Computed values

crystal & space group & case & method & mean nearest-neighbour (NN) spacing [Å] & film thickness measured between the outermost atomic centers [Å] & closest atom–atom distance [Å] \\
\hline
LaSi$_2$NbO$_8$ (100) surface & I$\bar{4}$m2 & 7.0-Å-thick slab & DFT-PBE & 1.739 & 6.010 & 1.589 \\